Simulation summary

[DFT-r2SCAN] Sc2Zn15Ga2 (space group R-3m): formation energy = -0.20 eV/atom
[DFT-r2SCAN] Ca3Zr2TaN6 (space group C2/m, No. 12): formation energy = -1.67 eV/atom
[r2SCAN+rVV10] C10H13BrO4S (space group P-1, No. 2): formation energy = -0.30 eV/atom
[DFT-r2SCAN] MgAg6Zn2 (space group C2/c): formation energy = -0.04 eV/atom
[r2SCAN+U] DyFe3(BO3)4 (space group P3_121, No. 152): formation energy = -2.50 eV/atom
[DFT-r2SCAN] NaLi2PSe4 (space group I-42m): formation energy = -0.92 eV/atom
[DFT-r2SCAN] Co2Sc3B2N3 (space group I4/mmm, No. 139): formation energy = -1.36 eV/atom
[DFT-r2SCAN] SrMg2Zn2Si2 (space group R-3m, No. 166): formation energy = -0.21 eV/atom
[DFT-r2SCAN] Ca2IrZn3 (space group R-3m, No. 166): formation energy = -0.41 eV/atom
[DFT-r2SCAN] Ni2ZrSb (space group P6_3/mmc, No. 194): formation energy = -0.59 eV/atom
[DFT-r2SCAN] Mn2Co2Al7 (space group C2/m, No. 12): formation energy = -0.30 eV/atom
[DFT-r2SCAN] La12Fe6Zn (space group Immm, No. 71): formation energy = 0.13 eV/atom
[DFT-r2SCAN] TaW2Mo (space group Imm2): formation energy = -0.10 eV/atom
[DFT-r2SCAN] Pd3Pt2Ag (space group P4/mmm, No. 123): formation energy = -0.04 eV/atom
[r2SCAN+rVV10] La5Sb2AsN (space group P4/mmm, No. 123): formation energy = -1.38 eV/atom
[DFT-r2SCAN] rhombohedral ScF3 (space group R-3c, No. 167): formation energy = -4.26 eV/atom; vs measured: ScF3 (Pm-3m): formation enthalpy -1629.2 kJ/mol (298 K)